the surface vacancy V_Al on L1_2-structured Al3Sc(211) with a mixed Al–Sc top layer (unreconstructed, termination with the lowest surface energy) was studied in DFT-PBEsol (remark: the same calculation in r2SCAN missed its lab check on pure metals' adatoms), where its hopping barrier along [01-1] equals 1.15 eV and its E_f + E_m, diffusion ∥ [01-1], stoichiometric, 300 °C equals 1.83 eV.

A freestanding (110) thin film (t = 0.76 nm) of Cu (Fm-3m) (6 layers of atoms, upper face decorated with ordered chlorine adatoms (5.5 nm⁻²), J ∥ [1-10], T = 300 K) was studied in RPBE on rescaled r2SCAN geometries (remark: not checked against measurements), where its ballistic electrical conductance per unit transverse length equals 8.21 G₀/nm, its Sharvin conductance per unit area equals 0.817 ×10¹⁵ S/m², its (G_bal/A)/(G_bal/A)_bulk equals 0.730, its conductivity relative to bulk at the same constant relaxation time equals 0.580 and its ballistic conductance relative to the clean film along the same crystal direction equals 0.659.

The reaction BuNH2 → C4H11N* (in which the surface's N-Si bond parts; BuNH2 = butylamine) on amorphous Si3N4 surface with 4.3 NH2 nm⁻² and 4.3 NH nm⁻² (slab cell with a surface area of 1.16 nm²) was studied in rev-vdW-DF2//r2SCAN+rVV10 (remark: not checked against measurements; its edge-sharing tetrahedra may be unusually reactive; one patch of a glass that a learned potential made; other bonds change too; the slab has a lower form), where its ΔE, separated reactants → adsorbed products, annealed surface equals -1.39 eV.

La at the Al position in alpha-AlF3 (R-3c) was studied in DD-RSH-CAM (remark: a further charge may be stable; the carriers may be the host's own; a charge may not be stable), where its most positive stable charge equals 2 e.

Within DFT-r2SCAN, a complex of an O vacancy and an O vacancy in θ-Al2O3 (C2/m) (ground-state configuration in each charge state) (remark: not checked against measurements) is found to have a defect relaxation volume for q = 0 of -3.9 Å^3, a dE_f/dε for biaxial strain in the (001) plane, tension positive, q = 0 of 121 meV/% and a dE_f/dε (uniaxial stress ∥ [100], tensile ε > 0, q = 0) of -25 meV/%.

Ruddlesden-Popper Sr4Ti3O10 ((001) film at -2% biaxial strain, space group Cmce, the ideal Ruddlesden-Popper cell's axes a ≤ b) was studied in r2SCAN+rVV10 (remark: not checked against measurements), where its cell parameter a equals 3.815 Å, its cell length b equals 3.815 Å, its cell parameter along the c axis equals 28.521 Å, its V/Z equals 207.60 Å^3 and its mean bridging-anion bond angle between neighbouring octahedra equals 172.9 °.

Within DFT-r2SCAN, InP (F-43m) with Te replacing 3.12% of the P atoms (6.1×10²⁰ cm⁻³) (ordered array of charge-neutral dopants, undoped lattice constants from r2SCAN+rVV10) (remark: not checked against measurements) is found to have a Δ_SOC(E_F − E_C) for the undoped host with rigid bands at the same electron concentration n of -0.003 eV.

MgYZn (P-62m) (r2SCAN-relaxed structure) was studied in r2SCAN with spin–orbit coupling + Boltzmann transport with a constant mean free path (remark: the same calculation in r2SCAN missed its lab check; so anisotropic that a polycrystal's value can lie far from the mean), where its apparent carrier density 1/(e·abs(⟨R_H⟩)) at 295 K equals 1.47 ×10²² cm⁻³ and its μ_H/λ at 295 K (mean free path λ in nm) equals 2.56 cm²/(V s).